{"formula": "Tm4Pd3Ge", "sg": "Pmm2", "xc": "r²SCAN", "atomic volume [A^3/atom]": 21.4}
{"formula": "K2PtC2", "sg": "P-3m1", "xc": "r²SCAN", "atomic volume [A^3/atom]": 23.7}
{"formula": "Y2ReAl3", "sg": "R-3m", "xc": "r²SCAN", "formation energy per atom [eV/atom]": -0.46}
{"formula": "rhombohedral InAl(BO3)2", "sg": "R-3", "xc": "an optimally tuned hybrid (PBE-based)", "tuned percentage of short-range HF exchange [%]": 31.9, "position variance ⟨r²⟩ − ⟨r⟩² of the tuning Wannier function [Å²]": 0.90}
{"formula": "LiGaO2", "sg": "Pna21", "case": "(120) surface", "xc": "r²SCAN", "surface energy [J/m^2]": 1.45}
{"formula": "La2FeAlO6", "sg": "R-3", "xc": "Meep, on r2SCAN with the gap of HSE06", "WGP extinction ratio at 193 nm [dB]": 10.6, "193 nm transmittance as a wire-grid polarizer [%]": 52}
{"formula": "orthorhombic W2Si", "sg": "Fddd", "xc": "r²SCAN", "formation energy per atom [eV/atom]": -0.16}
{"formula": "hexagonal Li3As", "sg": "P63/mmc", "xc": "r²SCAN", "phonon thermal conductivity κph in the direction where it is highest, from the Boltzmann equation with r2SCAN at room temperature [W/m·K]": 3.35}
{"formula": "orthorhombic Mg2GeSiN4", "sg": "Pmn21", "xc": "r²SCAN", "density [g/cm3]": 3.83, "energy relative to competing phases [meV per atom]": 55, "atomization energy per atom [eV/atom]": 4.89}
{"formula": "Al2SbP", "sg": "I-42d", "xc": "r2SCANh", "remark": "without LO-TO splitting", "highest Γ-point phonon frequency [cm^-1]": 422}
{"formula": "tetragonal BeCdSn2Sb4", "sg": "I-42m", "xc": "Boltzmann equation in r2SCAN+rVV10", "ratio of coherence conductivity κc to total lattice thermal conductivity κL at room temperature (BTE with the r2SCAN functional) [%]": 0.52, "r2SCAN+vdW average phonon linewidth-to-frequency ratio at room temperature [%]": 0.9}
{"formula": "rhombohedral Cu3VTe3Se", "sg": "R3m", "xc": "harmonic phonons in HSE06 (as a correction to r2SCAN's)", "average phonon frequency (HSE06) [cm^-1]": 150, "ZPE (HSE06) [meV per atom]": 27.9, "HSE06 frequency of the lowest cell-doubling zone-boundary mode (imaginary modes shown as negative) [cm^-1]": 31, "phonon ω_max (HSE06) [cm^-1]": 352, "HSE06-calculated single-axis √⟨u²⟩ of Te at T = 0 K [Å]": 0.0398, "HSE06-calculated mean force constant of the tellurium sublattice [N/m]": 136}
{"formula": "hexagonal ScInO3", "sg": "P63cm", "xc": "r²SCAN", "atomic volume [A^3/atom]": 12.6}
{"formula": "rhombohedral Sb4Se3", "sg": "R-3m", "xc": "r2SCAN+rVV10", "magnetization M [μB per atom]": 0.00}
{"formula": "monoclinic Ba2Nd3Te6", "sg": "C2/m", "xc": "r2SCAN+rVV10", "atomic volume [A^3/atom]": 39.3}
{"formula": "tetragonal Cd5OS4", "sg": "I-4", "xc": "r2SCAN+rVV10", "calculated band gap [eV]": 1.08}
{"formula": "Zr5Sb3N", "sg": "P63/mcm", "xc": "r²SCAN", "phonon-limited resistivity at room temperature along the most conductive direction (r2SCAN) [uOhm cm]": 78.62}
{"formula": "orthorhombic Sc2ZrN3", "sg": "Immm", "xc": "PBEsol", "ωln [meV]": 45.9, "London penetration depth λL in the clean limit [nm]": 40, "coherence length ξ of the defect-free superconductor [nm]": 6649, "twice the first moment of the Eliashberg function α²F(ω) [meV²]": 871}
{"formula": "rhombohedral PaOI2", "sg": "R3m", "xc": "r2SCAN+rVV10", "calculated band gap [eV]": 0.07}
{"formula": "monoclinic Li4CoMn3(PO4)4", "sg": "Pm", "xc": "r2SCAN+U", "compression modulus [GPa]": 94}
{"formula": "ZrOTe", "sg": "P4/nmm", "xc": "HSE06+D3", "atomic volume [A^3/atom]": 18.4}
{"formula": "tetragonal Ba2CuGe2O7", "sg": "P-421m", "xc": "r2SCAN+U", "frequency of the softest optical mode at the Brillouin-zone center [cm^-1]": 51}
{"formula": "Li4FeSi2O7", "sg": "Cc", "xc": "r2SCAN+U", "shear modulus of elasticity [GPa]": 45, "Young's modulus E [GPa]": 115}
{"formula": "rhombohedral Y2Fe2Co15", "sg": "R-3m", "xc": "r²SCAN", "maximum local magnetic moment [μ_B]": 2.92, "volume magnetization μ0M [T]": 1.47, "absolute value of the spin polarization at EF [%]": 54, "min(E_non-FM) − EFM [meV per magnetic atom]": 137}